Calculated properties

At the r²SCAN+rVV10 level, Cmcm Fe3Al2Si4(001) on I4/mmm Ca4Sb2O(001) (remark: this method failed a lab check: work of separation) shows a work of separation of 1.48 J/m².

At the r²SCAN+rVV10 level, P21/m HfTe3(001) on Fddd TiSi2(001), fit 3 shows a work of separation of 1.09 J/m², a shortest distance across of 2.83 Å and a contact potential of 1.35 eV.

At the r²SCAN+rVV10 level, HfO2(001) (P4_2/nmc) deposited on TaON(100) (P2_1/c) shows a work of separation of 3.26 J/m², a shortest distance across of 2.03 Å and an interface dipole of -0.613 eV.

At the r²SCAN+rVV10 level, Fm-3m Xe(100) on Pmc21 ScAlN2(010) [wurtzite (10-10)], fit 2 shows a work of separation of 0.222 J/m², a shortest distance across of 3.26 Å and an interface dipole of -0.705 eV.

At the r²SCAN+rVV10 level, TmMg(100) (Pm-3m) deposited on NiAl(110) (Pm-3m) shows a work of separation of 2.75 J/m², a shortest distance across of 2.59 Å and a contact potential of -1.75 eV.

At the r²SCAN+rVV10 level, LaAlO3(110) (Pm-3m) deposited on PbTiO3(100) (P4mm) shows a work of separation of 2.23 J/m², a shortest distance across of 1.82 Å and an interface dipole of 0.298 eV.

According to r²SCAN+rVV10, Au(111) (Fm-3m) deposited on GaPO4(10-12) (P3_121), coincidence cell 2 (remark: this method failed a lab check: work of separation) has a work of separation of 0.707 J/m².

According to r²SCAN+rVV10, Fm-3m K2SnCl6(100) on Pnma SrCO3(101) has a work of separation of 0.357 J/m², a shortest distance across of 2.67 Å and an interface dipole of -0.344 eV.

According to r²SCAN+rVV10, NaI(100) (Fm-3m) deposited on CdZnTe2(001) (P-4m2) [zincblende (100)] has a work of separation of 0.361 J/m², a shortest distance across of 3.17 Å and an interface dipole of -0.854 eV.

According to r²SCAN+rVV10, Ag(111) (Fm-3m) deposited on Sr4As2O(001) (I4/mmm) (remark: this method failed a lab check: work of separation) has a work of separation of 1.04 J/m².

According to r²SCAN+rVV10, Ag(100) (Fm-3m) deposited on LiF(100) (Fm-3m) (remark: this method failed a lab check: work of separation) has a work of separation of 0.470 J/m².

At the r²SCAN+rVV10 level, SrCuAs(0001) (P6_3/mmc) deposited on Sr4As2O(101) (I4/mmm), coincidence cell 2 shows a work of separation of 1.21 J/m², a shortest distance across of 2.86 Å and an interface dipole of 0.207 eV.

According to r²SCAN+rVV10, PtSn2(110) (Fm-3m) deposited on PrCd(110) (Pm-3m) has a work of separation of 2.03 J/m², a shortest distance across of 2.92 Å and a contact potential of 1.26 eV.

At the r²SCAN+rVV10 level, Pmn21 Cu3PSe4(010) on I41/a CaZnF4(112) shows a work of separation of 0.504 J/m², a shortest distance across of 2.08 Å and an interface dipole of -0.711 eV.

At the r²SCAN+rVV10 level, P-43m Cu3TaS4(110) on I-42d CuGaSe2(110) shows a work of separation of 0.696 J/m², a shortest distance across of 2.30 Å and an interface dipole of -0.293 eV.

At the r²SCAN+rVV10 level, TiC(100) (Fm-3m) deposited on TiGa3(001) (I4/mmm) shows a work of separation of 2.37 J/m², a shortest distance across of 2.06 Å and a contact potential of 0.250 eV.